Calculated properties

Within r2SCAN meta-GGA, tetragonal Sr2Ge4TeO12 in P4/nbm, No. 125 is found to have a ρ_calc of 4.83 g/cm3, a decomposition energy (negative if stable) of 129 meV per atom and a cohesive energy (E_coh) of 4.88 eV/atom.
The neutral V_O defect in tetragonal ruthenium tantalum oxide RuTaO4 in P-421m, No. 113 was studied in r2SCAN meta-GGA, where its vacancy-induced change in total magnetic moment equals 0.00 μ_B.
trigonal cadmium metaarsenate in P-31m, No. 162 was studied in r2SCAN meta-GGA, where its ρ_calc equals 5.97 g/cm3, its decomposition energy (negative if stable) equals -65 meV per atom and its cohesive energy (E_coh) equals 4.06 eV/atom.
a tetragonal ThCo2La2SrO8(001) slab in P4/mmm, No. 123 was studied in r2SCAN meta-GGA (remark: may be polar), where its surface energy σ equals 1.92 J/m2.
Within learned potential, on a structure that it relaxed and DFT didn't, a L21 AlFeCo2(110) slab is found to have a MLIP adsorption energy of NH2 at the MLIP-relaxed geometry, without DFT relaxation of -0.52 eV, a MLIP adsorption energy of NH3 at the MLIP-relaxed geometry, without DFT relaxation of -0.80 eV and a NH2 adsorption energy minus NH3 adsorption energy from a machine learning potential on its own optimised structure without DFT reoptimisation of 0.28 eV.
tetragonal chromium ruthenium indium germanide Cr3Ru2InGe in P4/nmm, No. 129 was studied in r2SCAN meta-GGA (remark: the magnetic order is undecided), where its maximum local magnetic moment equals 2.33 μ_B, its μ0M equals 0.00 T, its abs(P(EF)) equals 0.00 % and its magnetic energy difference ΔE = E_other − EFM (lowest-energy other order) equals -95 meV per magnetic atom.
Within r2SCAN+rVV10, cubic Cs-Ag compound CsAg in Fm-3m, No. 225 is found to have a shear modulus G of 3 GPa and a modulus of elasticity of 8 GPa.
Within r2SCAN meta-GGA, monoclinic Sr-Ni-In compound SrNi2In2 in C2/m, No. 12 is found to have a formation energy of -0.29 eV/atom.
Within r2SCAN meta-GGA, hexagonal molybdenum phosphide Mo5P6 in P-62m, No. 189 is found to have a V/N of 15.4 Å³/atom.
Within r2SCAN meta-GGA, MgHfBi2 in P-3m1 is found to have a bulk elastic modulus of 59 GPa.
an orthorhombic Cu4Te5Se(100) slab in Pmmn, No. 59 (slab: large) was studied in r2SCAN meta-GGA, where its energy of oxygen adsorption with the regularized-restored SCAN (r²SCAN) functional equals 1.68 eV, its energy of adsorption of OH (r²SCAN meta-GGA) equals 0.62 eV and its r2SCAN adsorption energy of O relative to that of OH equals 1.06 eV.
Within HSE06 hybrid DFT, orthorhombic barium metasilicate is found to have a minimum direct CB1–CB2 splitting near the CBM (HSE06, up to 5 eV) of 1.10 eV.
a cubic potassium thallium chloride KTl3Cl4(111) slab in Im-3m, No. 229 was studied in r2SCAN+rVV10, where its surface energy σ equals 0.32 J/m2.
tri-α-PbO2-type zinc tantalate was studied in HSE06 hybrid DFT, where its formation energy equals -2.65 eV/atom.
The (111) surface of LuPd in Cmcm was studied in r2SCAN+rVV10, where its surface energy σ equals 1.42 J/m2.
Within r2SCAN meta-GGA, tetragonal strontium iridium beryllium boride SrIr2BeB in I4mm, No. 107 is found to have a shear modulus G of 60 GPa and a modulus of elasticity of 150 GPa.
Within HSE06 hybrid DFT, monoclinic Mg3Y2ONSe3Br in P21/m, No. 11 is found to have a calculated band gap of 2.50 eV.
a rhombohedral lithium magnesium nickel oxide Li2MgNi3O8(01-12) slab in R-3m, No. 166 (spin-paired calculation) was studied in r2SCAN meta-GGA, where its surface energy σ equals 1.26 J/m2.
monoclinic lanthanum niobium oxide LaNb3O9 in C2/m, No. 12 was studied in HSE06 hybrid DFT, where its calculated band gap equals 3.24 eV. When LaNb3O9 (perovskite) is measured, the band gap is 3.22 eV.
an orthorhombic scandium oxide Sc3O4(120) slab in Cmcm, No. 63 was studied in r2SCAN meta-GGA, where its work function Φ equals 2.66 eV.
Within HSE06 hybrid DFT, monoclinic lithium strontium iridium oxide LiSr7Ir16O48 in Cm, No. 8 is found to have a calculated band gap of 0.27 eV.
Within GGA-PBEsol, orthorhombic Nd-Ag-Cd-Bi compound Nd5AgCdBi in Fmmm, No. 69 is found to have a formation energy of -0.38 eV/atom.
trigonal titanium nitride Ti5N4 in P-3m1, No. 164 was studied in r2SCAN meta-GGA, where its net magnetization equals 0.00 Bohr magnetons per atom.
Within HSE06 hybrid DFT, NaTl4In5Se10 in R-3m is found to have a calculated band gap of 0.65 eV.